{"formula": "Pb3SnSe4", "sg": "C2/m, monoclinic", "case": "at 1 gigapascals", "xc": "HSE06", "longest distance from Pb to its first shell of neighbours [Å]": 3.076, "change in volume [%]": -1.858}
{"formula": "Nb5Pb", "sg": "Cmmm", "case": "-0.5% biaxial strain in the (010) plane", "xc": "r2SCAN", "longest distance from Pb to its first shell of neighbours [Å]": 3.480, "strain normal to the (010) plane [%]": 0.482}
{"formula": "MnPb4", "sg": "Fmmm, orthorhombic", "xc": "r2SCAN", "remark": "not the ground state", "longest distance from Pb to its first shell of neighbours [Å]": 3.427}
{"formula": "beta-PbO", "case": "uniaxial strain ∥ [001]: +0.8%", "xc": "HSE06+D3", "longest distance from Pb to its first shell of neighbours [Å]": 2.476, "mean transverse strain [%]": -0.260}